DFT results

We ran r²SCAN+rVV10 on Sr4BiAsO in I4mm and found that its net magnetic moment μ is 0.00 μB/atom.
We ran r²SCAN+rVV10 on KLaTe2 in R-3m and found that its lattice thermal conductivity κa at 300 K from r2SCAN BTE calculations is 3.58 W/mK, its lattice thermal cond. κ_latt ∥ b (T = 300 K, r2SCAN, Boltzmann eq.) is 3.58 W/mK, its κL along c at 300 K (r2SCAN-BTE) is 1.75 W/mK, its Λ50 at 300 K (phonon BTE, r2SCAN) is 22.9 nm, its isotope-pure κph at T = 300 K, averaged over directions (BTE, r2SCAN) is 3.03 W/mK and its four-phonon contribution to the total scattering rate of heat-carrying phonons at 300 K (BTE, r2SCAN) is 12.6 %.